Calculated properties

Calculations on an S atom (bonded to 4 Mo of the surface) of reacted SF6 (split into S (on Mo) and 6 × F (on Mo)) on bare Mo(110) surface (adsorbed at a surface density of 0.89 × 10¹⁴ per cm²) with r2SCAN+rVV10 (remark: other products may be lower) yield a shortest bond length S-Mo (to the surface) of 2.38 Å, a longest bond length S-Mo (to the surface) of 2.81 Å and a height above the adsorbate-free surface's top heavy atom of 1.7 Å.